Task: estimate the r2SCAN result for InAu8Ag2 [C2/m, no. 12].
Answer: electric field gradient Vzz at Ag 4.19 ×10²¹ V/m², quadrupole asymmetry parameter for silver 0.30, electric field gradient Vzz at In 9.99 ×10²¹ V/m², quadrupole asymmetry parameter for indium 0.43, magnitude of the In quadrupole coupling constant 187 MHz and highest pure quadrupole resonance frequency of indium 30.6 MHz

Q: What does r²SCAN+rVV10 give for C11H12O5S [P-1, no. 2]?
A: The nearest-neighbour bond length d(H–O) is 1.01 Å, the nearest-neighbour bond length d(C–H) is 1.08 Å, the nearest-neighbour bond length d(C–O) is 1.22 Å, the dNN(C–C) is 1.39 Å and the nearest-neighbour bond length d(O–S) is 1.45 Å.

Task: estimate the r2SCAN result for Sr2NiPtAl4 [Amm2] (remark: metallic, and in good metals electrons carry most of the heat).
Answer: B/G 1.57, longitudinal speed of sound 4.73 km s⁻¹, transverse sound velocity 2.77 km s⁻¹, mean sound speed 3.08 km s⁻¹, TD 329 K and κL,min 0.74 W m⁻¹ K⁻¹

Q: What does HSE06 give for Be2AgNaCl6 [C2/c, no. 15]?
A: The computed minimum direct band gap is 5.22 eV and the computed band gap including spin-orbit coupling is 5.19 eV.

Q: What does r²SCAN+rVV10 give for Al2NaCsBr8 [R-3, no. 148]?
A: The average partial charge on cesium by Bader partitioning is 0.87 e, the average partial charge on sodium by Bader partitioning is 0.88 e, the average partial charge on aluminum by Bader partitioning is 2.36 e and the average partial charge on bromine by Bader partitioning is -0.81 e.

Task: estimate the r2SCAN result for IrRuSr2O6 [R-3, no. 148].
Answer: average Bader volume per Sr atom 15.2 Å³, average Bader volume per Ru atom 10.2 Å³, average Bader volume per Ir atom 12.3 Å³ and average Bader volume per O atom 11.5 Å³

Q: What does HSE06 give for Hg2Ge2AsP3 [C2, no. 5]?
A: The computed minimum direct band gap is 0.49 eV, the computed band gap including spin-orbit coupling is 0.47 eV and the computed direct gap Eg,dir with spin-orbit coupling included is 0.47 eV.

Q: What does r2SCAN give for Ga7Cu2Y3 [R-3m, no. 166]?
A: The 4d-projected electron count per Y site in the occupied bands is 2.2, the mean energy of the filled yttrium 4d states measured from the Fermi level is -2.21 eV, the 3d-projected electron count per Cu site in the occupied bands is 9.7, the mean energy of the filled copper 3d states measured from the Fermi level is -3.67 eV, the 4s-projected electron count per Ga site in the occupied bands is 1.0 and the mean energy of the filled gallium 4s states measured from the Fermi level is -6.90 eV.

Q: What does r2SCAN give for Y2ScZn [P4mm]?
A: The computed energy band gap is 0.00 eV.

Task: estimate the r²SCAN+U result for double perovskite TiNiLa2O6.
Answer: average Bader volume per La atom 17.4 Å³, average Bader volume per Ni atom 8.5 Å³, average Bader volume per Ti atom 6.6 Å³ and average Bader volume per O atom 12.0 Å³

Q: What does r2SCAN give for Ni2Mg3Si [Fd-3m, no. 227]?
A: The reflectivity at 450 nm is 58 %, the reflectivity at 550 nm is 61 %, the reflectivity at 633 nm is 66 % and the reflectivity at 650 nm is 65 %.

Task: estimate the r²SCAN+U result for VNpCsCl6 [P312, no. 149].
Answer: computed minimum direct band gap 2.74 eV and computed band gap including spin-orbit coupling 2.76 eV

Q: What does r2SCAN give for Zn2Pd9Y [P4/mmm, no. 123]?
A: The bulk modulus B is 156 GPa.

Q: What does r²SCAN + SOC give for C2H8N4O6Zn [P-1, no. 2]?
A: The valence-band spin splitting is 0.00 meV, the valence-band linear Rashba/Dresselhaus spin-splitting coefficient is 0.00 eV Å, the conduction band spin-splitting energy is 0.00 meV and the spin-splitting coefficient α for conduction electrons is 0.00 eV Å.

Task: estimate the r²SCAN shifted to the HSE06 gap result for CaSnO2S [P4mm].
Answer: refractive index in the long-wavelength limit 2.08, ion-clamped dielectric constant 4.32, index of refraction at 589 nm 2.18, birefringence in the long-wavelength limit 0.189, Δn(589 nm) 0.241 and threshold energy for direct absorption of 1 per micrometer 2.37 eV

Q: What does r2SCAN give for PtSi3As2 [P1, no. 1]?
A: The E(VB) − E(VB−1) is 0.13 eV.